First-principles data

According to r²SCAN, Ti8C5 (space group R-3m) has a mean density of states in a window of roughly ±0.4 eV centred on EF of 0.469 states/eV per atom.

According to LDA, monoclinic Pb₃Sn₂SeSTe₃ (space group C2) (remark: doubtful: the cell and its end members may not have kept one structure) has an excess enthalpy over a mechanical mixture of Imm2 Pb₃Sn₂Se₂Te₃ and Imm2 Pb₃Sn₂S₂Te₃ of 0.483 meV/atom.

At the r2SCAN+rVV10 level, the (100) surface of TiNiSi2 (space group Pmn21) (5.7 Å film) shows a mean density of states in a window of roughly ±0.2 eV centred on EF of 0.682 states/eV per atom.

At the WC+SOC level, the (111) face-centered cubic Ru surface (6.5 Å thick film) shows a mean density of states in a window of roughly ±0.2 eV centred on EF of 0.957 states/eV per atom.

Experiment gives Ga0.8In0.2As (alloy, F-43m) a band gap of 1.13 eV (film, 300 K, direct, epitaxial single crystal on (100) GaAs, n = 1e17 to 1e18 cm-3, electroreflectance). According to GGA-PBE, InGa4As5 (space group I-4) has a calculated maximum gap around the Fermi energy of 0.294 eV and a calculated energy gap between occupied and unoccupied states of 0.294 eV.

According to GGA-PBEsol, the (110) surface of SnGeO4 (space group I41md) (9.4 Å film) (remark: doubtful: it includes the strain energy of another functional's geometry) has a surface formation energy of 1.05 J/m².

According to GGA-PBE, a W(V) center in orthorhombic TiVSi₄ (space group Amm2) (1 out of 6) has a mean density of states in a window of roughly ±0.4 eV centred on EF of 0.516 states/eV per atom.

At the GGA-PBEsol level, a Bi(Ge) center in orthorhombic PtGe₂ (space group Pnnm) (1 out of 16) shows a substitution energy of 0.51 eV.

At the LDA level, α-MoCl₃ shows a calculated maximum gap around the Fermi energy of 0.738 eV and a calculated energy gap between occupied and unoccupied states of 0.738 eV.

According to LDA, orthorhombic CsRb₅Au₂Ge₈ (space group Pmm2) has an electron effective mass of 0.65 mₑ.

At the BLYP level, orthorhombic Sr₂CuO₃ (space group Immm) shows a mean density of states in a window of roughly ±0.2 eV centred on EF of 0.121 states/eV per atom.

At the GGA-PBE level, PtPdSi2 (space group Pmn21) shows a mean density of states in a window of roughly ±0.4 eV centred on EF of 0.269 states/eV per atom.

In experiments on Pb (Fm-3m), the mean surface energy is 0.56 J/m² (generally measured just below melting point). According to r²SCAN, the (0001) surface of hcp Pb (space group P63/mmc) (8.7 Å film) (remark: doubtful: it includes the strain energy of another functional's geometry) has a surface formation energy of 0.36 J/m².

At the PW91 level, luzonite AlGa3As4 (space group P-43m) shows a bulk modulus K of 65 GPa.

According to GGA-PBEsol, an atomically thin sheet of ordered GaSe₀.₅S₀.₅ has a cell length a of 3.669 Å and a thickness between the outermost atoms of 4.728 Å.

At the GGA-PBEsol level, an atomically thin sheet of hexagonal InS (space group P6₃/mmc) (1L nanosheet) shows a CBM depth below vacuum of 4.55 eV.